1. Fe2OSe (R-3m): LDA (remark: not the ground state) magnetization M 1.5 μB per atom
2. NaDyS2 (R-3m): MS2 magnetization M 1.2 μB per atom
3. WReTe4 (P-6m2): LDA magnetization M 0.0 μB per atom
4. MnGeO3 (R3c): PBEsol magnetization M 0.0 μB per atom